DFT results

The F(i) defect in rocksalt titanium mononitride (minimum-energy geometry along the jump path) was studied in RPBE (remark: not checked against measurements), where its isotropic elastic dipole (positive for lattice expansion) equals 22.7 eV.
CH3NCH* -> CH3NC* + H* on γ-TiAl(110) with Al termination was studied in r²SCAN+rVV10//rev-vdW-DF2 (remark: not checked against measurements; the slab's lower magnetic state isn't used), where its ΔE of reaction with adsorbates at infinite separation equals -0.46 eV.
Within PBE0-D3(BJ)//ωB97X-D3(BJ), the gas-phase dissociative electron attachment e⁻ + HCOOMe → CH2OCHO⁻ + H (parent molecule: methyl formate) (remark: not checked against measurements) is found to have a 0 K thermochemical threshold energy of 3.43 eV.
Within rev-vdW-DF2, Al/Ni-terminated NiAl(110) with adsorbed CCCCC is found to have a net QTAIM charge on the adsorbate of -2.67 e, an adsorption-induced work function shift Δφ for a surface area of 0.94 nm² per adsorbate of 0.04 eV and an upper end of the adsorbate's harmonic vibrational spectrum of 1687 1/cm.